Computed values

Compound & Symmetry & Functional & Remark & Net moment [μB per atom] \\
\hline
cubic Ga$_{4}$Al$_{12}$As$_{15}$Te & I$\bar{4}$3m, No. 217 & DFT (r2SCAN) & - & 0.00 \\
NaBiV2O8 & C2/m & r²SCAN+U & - & 0.00 \\
rhombohedral Zn$_{2}$RhV$_{3}$O$_{8}$ & R$\bar{3}$m, No. 166 & DFT (r2SCAN) & - & 0.00 \\
NaGdZn6Ni12O32 & P1, #1 & r²SCAN+U & the magnetic order is undecided & 0.13 \\
trigonal Pt$_{2}$Ge & P$\bar{3}$, No. 147 & DFT (r2SCAN) & - & 0.00 \\
monoclinic Cs$_{12}$Ag$_{5}$Bi$_{6}$InBr$_{36}$ & C2/m, No. 12 & HSEsol & - & 0.00 \\
tetragonal ordered RhIn$_{0.5}$Ga$_{0.5}$ & P4/mmm, No. 123 & revTPSS & - & 0.00 \\
BaY2F8 & C2/m & DFT (r2SCAN) & - & 0.00 \\